{"compound": "amorphous GaZnO_x (Ga/Zn = 1/1)", "system": "Zn atom (bonded to 4 O; 2.44 Å from the defect) at interstitial H (charge +1; as a hydroxyl; nearest metals Ga at 2.3 Å, Zn at 2.4 Å, Zn at 2.5 Å, Ga at 2.7 Å and Ga at 2.8 Å)", "method": "HSE06 on r²SCAN geometries", "remark": "such values missed their lab check; a learned potential made the glass", "QCC C_Q for Zn-67 [MHz]": 24.0}
{"compound": "amorphous GaZnO_x (Ga/Zn = 1/5)", "system": "Zn atom (bonded to 4 O; 3.95 Å from the defect) at an O vacancy (charge 0; the missing O was bonded to 1 Ga and 3 Zn; nearest metals Zn at 1.4 Å, Zn at 1.8 Å, Zn at 1.9 Å, Ga at 3.0 Å and Zn at 3.4 Å)", "method": "r²SCAN", "remark": "such values missed their lab check; a learned potential made the glass; includes a lasting rearrangement of the glass", "QCC C_Q for Zn-67 [MHz]": 31.1, "electric field gradient asymmetry parameter": 0.21}
{"compound": "amorphous InGaZnO_x (In/Ga/Zn molar ratio 1/4/1)", "system": "Zn atom (bonded to 4 O; 3.28 Å from the defect) at interstitial H (charge -1; as H on metal; nearest metals In at 1.8 Å, Ga at 2.2 Å, Ga at 2.5 Å, Ga at 2.7 Å and In at 2.8 Å)", "method": "LAK on r²SCAN geometries", "remark": "such values missed their lab check; a learned potential made the glass; usually not the lowest form at this charge; includes a lasting rearrangement of the glass", "QCC C_Q for Zn-67 [MHz]": -18.5}
{"compound": "amorphous GaZnO_x (Ga/Zn = 5/1)", "system": "Zn atom (bonded to 4 O; 3.16 Å from the defect) at interstitial H (charge -1; as a hydroxyl; nearest metals Ga at 2.3 Å, Zn at 2.4 Å, Ga at 2.6 Å, Ga at 3.1 Å and Zn at 3.2 Å)", "method": "r²SCAN", "remark": "such values missed their lab check; a learned potential made the glass; metals trap two of the electrons", "QCC C_Q for Zn-67 [MHz]": 21.4, "electric field gradient asymmetry parameter": 0.54}
{"compound": "amorphous InGaZnO_x (In/Ga/Zn molar ratio 5/1/6)", "system": "Zn atom (bonded to 4 O; 3.08 Å from the defect) at interstitial H (charge +1; as a hydroxyl; nearest metals In at 2.6 Å, Zn at 2.7 Å, In at 2.8 Å, In at 2.8 Å and Ga at 2.9 Å)", "method": "LAK on r²SCAN geometries", "remark": "such values missed their lab check; a learned potential made the glass", "QCC C_Q for Zn-67 [MHz]": 9.2}
{"compound": "amorphous In-Zn oxide (In:Zn = 1:5)", "system": "Zn atom (bonded to 4 O; 3.19 Å from the defect) at interstitial H (charge +1; as a hydroxyl; nearest metals Zn at 2.2 Å, Zn at 2.3 Å, Zn at 2.5 Å, Zn at 2.8 Å and Zn at 2.9 Å)", "method": "LAK on r²SCAN geometries", "remark": "such values missed their lab check; a learned potential made the glass; the sign means little, as η is near 1", "QCC C_Q for Zn-67 [MHz]": 10.6}
{"compound": "amorphous InZnO_x (In/Zn = 1/2)", "system": "Zn atom (with a share of the trapped electrons; neighbours O at 1.90, 1.93, 1.96 and 2.20 Å; nearest metal Zn at 2.92 Å; 2.23 Å from the defect) at an O vacancy (charge 0; the missing O was bonded to 2 In and 2 Zn; nearest metals Zn at 2.1 Å, Zn at 2.2 Å, In at 2.3 Å, In at 2.6 Å and Zn at 3.3 Å)", "method": "r²SCAN", "remark": "such values missed their lab check; a learned potential made the glass", "QCC C_Q for Zn-67 [MHz]": 32.6, "electric field gradient asymmetry parameter": 0.25}
{"compound": "amorphous In-Ga-Zn oxide (In:Ga:Zn = 1:3:2)", "system": "Zn atom (bonded to 4 O; 3.86 Å from the defect) at an O vacancy holding one H (charge +1; as H on metal; the missing O was bonded to 2 Ga and 2 Zn; nearest metals Zn at 1.7 Å, Ga at 1.9 Å, Ga at 2.3 Å, Zn at 2.4 Å and Ga at 3.4 Å)", "method": "HSE06 on r²SCAN geometries", "remark": "such values missed their lab check; a learned potential made the glass", "QCC C_Q for Zn-67 [MHz]": 37.5}
{"compound": "amorphous In-Ga-Zn oxide (In:Ga:Zn = 3:2:1)", "system": "Zn atom (bonded to 4 O; 3.39 Å from the defect) at an O vacancy holding one H (charge -1; as H on metal; the missing O was bonded to 2 In and 1 Ga; nearest metals In at 1.9 Å, In at 2.1 Å, Ga at 2.4 Å, Ga at 3.3 Å and Ga at 3.4 Å)", "method": "HSE06 on r²SCAN geometries", "remark": "such values missed their lab check; a learned potential made the glass; it may ionize in a larger cell; metals trap two of the electrons, and in HSE06 such forms are almost never as stable as charge +1", "QCC C_Q for Zn-67 [MHz]": 7.5}
{"compound": "amorphous Ga-Zn oxide (Ga:Zn = 2:1)", "system": "Zn atom (bonded to 4 O at 1.91 to 2.18 Å), defect-free, quenched sample 6", "method": "r²SCAN", "remark": "such values missed their lab check; a learned potential made the glass", "QCC C_Q for Zn-67 [MHz]": 50.5, "electric field gradient asymmetry parameter": 0.37}
{"compound": "amorphous InGaZnO_x (In/Ga/Zn molar ratio 2/1/3)", "system": "Zn atom (bonded to 4 O; 2.49 Å from the defect) at an O vacancy (charge 0; the missing O was bonded to 1 In and 2 Zn; nearest metals Zn at 1.2 Å, In at 1.8 Å, Zn at 2.5 Å, Zn at 3.3 Å and Zn at 3.3 Å)", "method": "LAK on r²SCAN geometries", "remark": "such values missed their lab check; a learned potential made the glass; the sign means little, as η is near 1", "QCC C_Q for Zn-67 [MHz]": 25.8}
{"compound": "amorphous GaZnO_x (Ga/Zn = 1/2)", "system": "Zn atom (bonded to 4 O; 3.94 Å from the defect) at an O vacancy (charge +2; the missing O was bonded to 1 Ga and 3 Zn; nearest metals Zn at 2.1 Å, Ga at 2.3 Å, Zn at 2.5 Å, Zn at 2.7 Å and Zn at 2.9 Å)", "method": "LAK on r²SCAN geometries", "remark": "such values missed their lab check; a learned potential made the glass; includes a lasting rearrangement of the glass", "QCC C_Q for Zn-67 [MHz]": 27.5}
{"compound": "amorphous InGaZnO_x (In/Ga/Zn molar ratio 2/1/2)", "system": "Zn atom (bonded to 4 O at 1.91 to 2.01 Å), quenched, defect-free, sample ID 6", "method": "r²SCAN", "remark": "such values missed their lab check; a learned potential made the glass", "QCC C_Q for Zn-67 [MHz]": 22.6, "electric field gradient asymmetry parameter": 0.85}
{"compound": "amorphous InGaZnO_x (In/Ga/Zn molar ratio 1/3/6)", "system": "Zn atom (bonded to 4 O; 2.84 Å from the defect) at interstitial H (charge +1; as a hydroxyl; nearest metals Zn at 2.3 Å, Zn at 2.4 Å, Zn at 2.5 Å, Ga at 2.8 Å and Zn at 2.8 Å)", "method": "r²SCAN", "remark": "such values missed their lab check; a learned potential made the glass", "QCC C_Q for Zn-67 [MHz]": -16.9, "electric field gradient asymmetry parameter": 0.12}
{"compound": "amorphous In-Ga-Zn oxide (In:Ga:Zn = 1:1:4)", "system": "Zn atom (bonded to 4 O; 3.72 Å from the defect) at an O vacancy holding one H (charge -1; as H on metal; the missing O was bonded to 2 Ga and 2 Zn; nearest metals Zn at 1.3 Å, Ga at 1.9 Å, Ga at 2.4 Å, Zn at 2.5 Å and Zn at 2.9 Å)", "method": "r²SCAN", "remark": "such values missed their lab check; a learned potential made the glass; metals trap two of the electrons, and in HSE06 such forms are almost never as stable as charge +1", "QCC C_Q for Zn-67 [MHz]": 23.0, "electric field gradient asymmetry parameter": 0.39}
{"compound": "amorphous In-Zn oxide (In:Zn = 2:1)", "system": "Zn atom (bonded to 4 O at 1.94 to 2.01 Å), defect-free, quenched sample 6", "method": "HSE06 on r²SCAN geometries", "remark": "such values missed their lab check; a learned potential made the glass", "QCC C_Q for Zn-67 [MHz]": -8.6}
{"compound": "amorphous InZnO_x (In/Zn = 1/3)", "system": "Zn atom (bonded to 4 O; 3.42 Å from the defect) at an O vacancy with one H 2.4 Å away (charge -1; as H on metal; the missing O was bonded to 1 In and 3 Zn; the metals nearest to the vacant site are In at 1.7 Å, Zn at 1.8 Å, Zn at 2.0 Å, Zn at 2.3 Å and In at 3.3 Å)", "method": "r²SCAN", "remark": "such values missed their lab check; a learned potential made the glass; it may ionize in a larger cell; metals trap two of the electrons, and in HSE06 such forms are almost never as stable as charge +1; the sign means little, as η is near 1", "QCC C_Q for Zn-67 [MHz]": -9.8, "electric field gradient asymmetry parameter": 0.98}
{"compound": "amorphous InGaZnO_x (In/Ga/Zn molar ratio 1/1/2)", "system": "Zn atom (bonded to 4 O; 2.77 Å from the defect) at an O vacancy holding two H (charge +2; as one H on metal and a hydroxyl; the missing O was bonded to 1 Ga and 2 Zn; nearest metals Ga at 1.9 Å, Zn at 2.0 Å, Zn at 2.5 Å, Ga at 3.3 Å and Zn at 3.4 Å)", "method": "r²SCAN", "remark": "such values missed their lab check; a learned potential made the glass", "QCC C_Q for Zn-67 [MHz]": 29.4, "electric field gradient asymmetry parameter": 0.33}
{"compound": "amorphous InZnO_x (In/Zn = 5/1)", "system": "Zn atom (bonded to 4 O at 1.89 to 2.07 Å), quenched, defect-free, sample ID 4", "method": "r²SCAN", "remark": "such values missed their lab check; a learned potential made the glass", "QCC C_Q for Zn-67 [MHz]": -23.5, "electric field gradient asymmetry parameter": 0.59}
{"compound": "amorphous InGaZnO_x (In/Ga/Zn molar ratio 5/1/3)", "system": "Zn atom (bonded to 4 O at 1.90 to 2.09 Å), quenched, defect-free, sample ID 6", "method": "r²SCAN", "remark": "such values missed their lab check; a learned potential made the glass", "QCC C_Q for Zn-67 [MHz]": 27.3, "electric field gradient asymmetry parameter": 0.76}
{"compound": "low-density a-InGaZnO₄ (ρ = 5.24 g/cm³)", "system": "Zn atom (bonded to 4 O; 3.09 Å from the defect) at an O vacancy with one H 2.4 Å away (charge -1; as H on metal; the missing O was bonded to 1 Ga and 2 Zn; the metals nearest to the vacant site are Zn at 1.5 Å, Ga at 1.6 Å, Zn at 1.6 Å, Zn at 3.5 Å and Ga at 3.6 Å)", "method": "r²SCAN", "remark": "such values missed their lab check; a learned potential made the glass; metals trap two of the electrons, and in HSE06 such forms are almost never as stable as charge +1", "QCC C_Q for Zn-67 [MHz]": -17.5, "electric field gradient asymmetry parameter": 0.64}
{"compound": "amorphous In-Ga-Zn oxide (In:Ga:Zn = 2:3:1)", "system": "Zn atom (bonded to 5 O; 3.09 Å from the defect) at an O vacancy holding one H (charge -1; as H on metal; the missing O was bonded to 1 In, 2 Ga and 1 Zn; nearest metals Zn at 1.6 Å, Ga at 2.0 Å, Ga at 2.1 Å, In at 2.5 Å and Ga at 2.9 Å)", "method": "r²SCAN", "remark": "such values missed their lab check; a learned potential made the glass; it may ionize in a larger cell; metals trap two of the electrons, and in HSE06 such forms are almost never as stable as charge +1", "QCC C_Q for Zn-67 [MHz]": 22.4, "electric field gradient asymmetry parameter": 0.36}
{"compound": "amorphous InGaZnO_x (In/Ga/Zn molar ratio 1/2/1)", "system": "Zn atom (bonded to 4 O; 3.50 Å from the defect) at interstitial H (charge -1; as a hydroxyl; nearest metals Ga at 2.5 Å, In at 2.7 Å, In at 3.0 Å, Ga at 3.1 Å and Zn at 3.1 Å)", "method": "r²SCAN", "remark": "such values missed their lab check; a learned potential made the glass; it may ionize in a larger cell; metals trap two of the electrons, and in HSE06 such forms are almost never as stable as charge +1", "QCC C_Q for Zn-67 [MHz]": 30.7, "electric field gradient asymmetry parameter": 0.28}